[r2SCAN+rVV10] Ce(111) on Sr-ended SrZrO3(010) (orthorhombic perovskite structure): spacing = 2.80 Å
[r2SCAN+rVV10] Rh(001) bonded to Bi2O3(010) (bismite structure) (remark: this method failed a lab check: a work of adhesion's change between two substrates): work of separation = 1.43 J/m², work of adhesion (at most twice the metal's surface energy) = 1.43 J/m², contact angle = 122 degrees
[r2SCAN+rVV10] K2SiF6(110) (Fm-3m)/ScPtSb(110) (F-43m) junction: work of separation = 0.379 J/m², shortest distance across = 2.21 Å, interface dipole = -0.873 eV
[r2SCAN+rVV10] NiSb(10-10) (P6_3/mmc)/Cu3NbSe4(100) (P-43m) junction: shortest distance across = 2.48 Å
[r2SCAN+rVV10 with HSE06 band edges] Fm-3m KBr(110) on Fd-3m Ge(110), fit 2: valence offset (film less substrate) = -3.69 eV, conduction offset (film less substrate) = 1.15 eV
[LDA] SrNi5P2 (Immm, #71), compare: mixture: volume in LDA = 12.87 Å³ per atom, formation energy in LDA = -0.648 eV per atom, largest moment on an atom in LDA = 0.00 μB
[r2SCAN+rVV10] Hf(0001) (P6_3/mmc)/Sb(0001) (R-3m) junction: work of separation = 1.78 J/m², shortest distance across = 2.77 Å, contact potential = 0.379 eV
[r2SCAN+rVV10 with HSE06 band edges] Re(0001) on Sr-ended SrHfO3(101) (orthorhombic perovskite structure): electron barrier = 2.51 eV
[r2SCAN+rVV10 with HSE06 band edges] HgCdTe2(100) (P-4m2) [zincblende (110)] on a HfO2(101) (P4_2/nmc) substrate: valence offset (film less substrate) = 3.15 eV, conduction offset (film less substrate) = -2.73 eV
[r2SCAN+rVV10] Ni2Si(100) (Pnma)/In2Se3(10-10) (P6_1) junction (remark: this method failed a lab check: work of separation): work of separation = 1.63 J/m²
[HSE06+SOC] In0.125Al0.625Ga0.25As0.625Sb0.375/In0.125Ga0.875As0.625Sb0.375 (substrate: InP(001)): electron barrier from the first layer into the second = -0.603 eV, hole barrier from the first layer into the second = -0.281 eV, theoretical first layer's gap = 1.48 eV, theoretical second layer's gap = 0.596 eV
[r2SCAN+rVV10 with HSE06 band edges] NbRu(111) (P4/mmm) on top of Si3N4(10-10) (P31c) (remark: this method failed a lab check: a barrier's change between two metals on one substrate): electron barrier = 3.63 eV, hole barrier = 2.52 eV